Computed values

With harmonic transition-state theory on RPBE//rev-vdW-DF2, we obtain for BHF2(a) → BF2(a) + H(a) on the Rh(111) facet (remark: no saddle, as the path falls straight to the products; a reactant or product has no intact minimum) a log10 of the backward rate constant in s⁻¹ (300 °C, per site at unit coverages) of 8.2.

Calculations on the loss of one F atom from adsorbed MoF6 to the Mo(110) surface, leaving MoF5* and F*, at a fluorine precoverage of 10.7 atoms per nm² (cell cross-section 1.12 nm^2) with harmonic transition-state theory on r2SCAN+rVV10//rev-vdW-DF2 (remark: the same calculation in rev-vdW-DF2 missed its lab check on clean surfaces' barriers; the layer rearranges into a higher form than its reference, and a lower one may exist; an adsorbed state may be short-lived; it may split as it lands; the layer has a lower arrangement that the search missed; DFT didn't follow the whole path) yield a log10 of the backward rate constant in s⁻¹ (300 °C, per site at unit coverages) of 1.0.

Calculations on IrH(PF3)4(a) → IrH(PF3)3(a) + PF3(a) on phosphorus-precovered iridium (111) at 5.0 P nm⁻² (cell cross-section 1.61 nm^2) with harmonic transition-state theory on rev-vdW-DF2 (remark: this method missed its lab check on clean surfaces' barriers; the surface itself rearranges; the layer rearranges into a higher form than its reference, and a lower one may exist) yield a log10 of the backward rate constant in s⁻¹ (300 °C, per site at unit coverages) of -5.3.

Calculations on the surface dissociation step Al(CH3)2Cl2* + * → Al(CH3)2Cl* + Cl* on Al/Ru-terminated RuAl(110) with harmonic transition-state theory on r2SCAN+rVV10//rev-vdW-DF2 (remark: the same calculation in rev-vdW-DF2 missed its lab check on barriers; no saddle was found on the path; the slab's lower magnetic state isn't used; further bonds break past the saddle) yield a log10 of the backward rate constant in s⁻¹ (300 °C, per site at unit coverages) of 9.7.

Calculations on the HCOOH* → CHOH* + O* step on the (0001) facet of Ru precovered with 1.3 COD per nm² (1.59 nm² cell, cod: 1,5-cyclooctadiene) with harmonic transition-state theory on r2SCAN+rVV10//rev-vdW-DF2 (remark: the same calculation in rev-vdW-DF2 missed its lab check on clean surfaces' barriers; an adsorbed state may be short-lived) yield a log10 of the backward rate constant in s⁻¹ (300 °C, per site at unit coverages) of 2.1.

With harmonic transition-state theory on RPBE//rev-vdW-DF2, we obtain for the reaction CH3* → CH2* + H* on Al-terminated Al3Ti(110) precovered with 8.6 CH3 per nm² (cell cross-section 1.4 nm^2) (remark: the surface itself rearranges; the layer rearranges into a lower form than its reference; an adsorbed state may be short-lived; the layer has a lower arrangement that the search missed; the layer is metastable; only an estimate, as no saddle converged; may be too fast, as any rise to the separated fragments isn't counted) a log10 of the backward rate constant in s⁻¹ (300 °C, per site at unit coverages) of 4.5.

With harmonic transition-state theory on r2SCAN+rVV10//rev-vdW-DF2, we obtain for the reaction SiCl* → Cl* + Si* on Ni-terminated δ-Ni2Si(100) (axes b < a < c) precovered with 15.3 Si per nm² (cell cross-section 1.05 nm^2) (remark: the same calculation in rev-vdW-DF2 missed its lab check on clean surfaces' barriers; the barrier may be too high, as the path starts above the reactants' lowest state) a log10 of the backward rate constant in s⁻¹ (300 °C, per site at unit coverages) of 2.6.

Calculations on the reaction SiCl2F* → SiCl2* + F* on Mo/Si-terminated tetragonal MoSi2(110) with harmonic transition-state theory on r2SCAN+rVV10//rev-vdW-DF2 (remark: the same calculation in rev-vdW-DF2 missed its lab check on barriers; no saddle was found on the path) yield a log10 of the backward rate constant in s⁻¹ (300 °C, per site at unit coverages) of 10.7.

Calculations on the reaction TaCp2N* → TaCpN* + (Cp)* on N-terminated ε-TaN(10-11) with harmonic transition-state theory on rev-vdW-DF2 (remark: this method missed its lab check on barriers) yield a log10 of the backward rate constant in s⁻¹ (300 °C, per site at unit coverages) of 3.6.

With harmonic transition-state theory on RPBE//rev-vdW-DF2, we obtain for the reaction SiH2I2* → SiH2I* + I* on Ni/Si-terminated NiSi(111) precovered with 1.9 (EtCp) per nm² (1.54 nm² cell) a log10 of the backward rate constant in s⁻¹ (300 °C, per site at unit coverages) of -2.1 and a log10 of the reaction probability per collision from the gas (300 °C, if the layer doesn't block it) of -8.3.

Calculations on nitrogen transfer to the surface (HCN* → CH* + N*) on tetragonal WSi2(112) with Si termination and an initial Si adatom density of 14.5 nm⁻² (cell cross-section 1.24 nm^2) with harmonic transition-state theory on rev-vdW-DF2 (remark: this method missed its lab check on clean surfaces' barriers; the surface itself rearranges; the search may have missed a lower arrangement of the layer) yield a log10 of the backward rate constant in s⁻¹ (300 °C, per site at unit coverages) of -5.9 and a log10 of the reaction probability per collision from the gas (300 °C) of 0.0.

With harmonic transition-state theory on r2SCAN+rVV10//rev-vdW-DF2, we obtain for WI2(a) → WI(a) + I(a) on the W(110) facet (remark: the same calculation in rev-vdW-DF2 missed its lab check on barriers; a pose with a barely broken bond is lower; the barrier may be too low, as DFT didn't follow the whole path) a log10 of the backward rate constant in s⁻¹ (300 °C, per site at unit coverages) of 12.5.

Calculations on the surface dissociation step SiI3OCH(CH3)2* + * → SiI2OCH(CH3)2* + I* on Si/Ti-terminated Ti5Si3(0001) with harmonic transition-state theory on r2SCAN+rVV10//rev-vdW-DF2 (remark: the same calculation in rev-vdW-DF2 missed its lab check on barriers; run without spin, with rev-vdW-DF2's change with spin added; the program warned about an electronic state; it probably has a faster way to split) yield a log10 of the backward rate constant in s⁻¹ (300 °C, per site at unit coverages) of -11.0 and a log10 of the reaction probability per collision from the gas (300 °C) of 0.0.

Calculations on the elementary step AlH2(acac)(ads) → AlH2(ads) + acac(ads) on NiAl(100) with Al termination (acac: acetylacetonate) with harmonic transition-state theory on r2SCAN+rVV10//rev-vdW-DF2 (remark: the same calculation in rev-vdW-DF2 missed its lab check on barriers) yield a log10 of the backward rate constant in s⁻¹ (300 °C, per site at unit coverages) of 6.7 and a log10 of the reaction probability per collision from the gas (300 °C) of 0.0.

Calculations on CH3C* dissociation into CH3* and C* on the Al/Co-terminated CoAl(110) surface with harmonic transition-state theory on optB88-vdW//rev-vdW-DF2 (remark: the same calculation in rev-vdW-DF2 missed its lab check on barriers) yield a log10 of the backward rate constant in s⁻¹ (300 °C, per site at unit coverages) of 3.6.

Calculations on SiHCl3(ads) → SiHCl2(ads) + Cl(ads) on Si-terminated NiSi2(111), PF3-precovered at 1.7 nm⁻² (cell cross-section 1.15 nm^2) with harmonic transition-state theory on RPBE//rev-vdW-DF2 (remark: an adsorbed state may be short-lived; DFT didn't follow the whole path) yield a log10 of the backward rate constant in s⁻¹ (300 °C, per site at unit coverages) of -2.6.